Computed values

TiSi2 (space group P3212), Mo substituting for Si, 1 in 18; HSE06; DOS within ~0.4 eV of EF 0.358 states/eV per atom
CrPdAs (space group Pnma), (001) surface, 11.3 Å film; HSE06; computed VBM–CBM gap 0.00 eV
titanium manganese antimonide TiMn₂Sb (space group Fm-3m); r²SCAN (remark: doubtful); DOS within ~0.2 eV of EF 0.298 states/eV per atom; mean Fermi velocity ⟨vF⟩ 3.702 10⁵ m/s; spin polarisation of the electronic states near the Fermi level -18.32 %; VRH shear modulus G 31.33 GPa; Young's modulus E in the Hill approximation 85.10 GPa; C11 108.5 GPa
MnCoPtZn (space group F-43m); PBEsol; DOS within ~0.4 eV of EF 0.676 states/eV per atom; spin polarisation of the electronic states near the Fermi level 30.30 %; highest spin magnetic moment among all atomic sites 3.087 μB
Ga2AsSb (space group P1), neutral Sb vacancy (site 4 of 4), 48-atom cell, from the pure elements; PET-OMAD-S (machine-learned potential); ΔEf 2.22 eV
YLuO3 (space group R3c); MS-PBEl (remark: doubtful: it includes the strain energy of another functional's geometry); heat of formation -3.51 eV per atom
Hf-Ti-Al compound Hf₂Ti₂Al₃ (space group Cmmm), neutral Hf-site vacancy (VHf), 28-atom supercell, referenced to the pure elements; PBEsol; ΔEf 3.80 eV
strontium telluride SrTe₃ (space group P-42₁m); PET-OMat-S (machine-learned potential) (remark: without LO-TO splitting); top zone-centre optical mode 157 cm⁻¹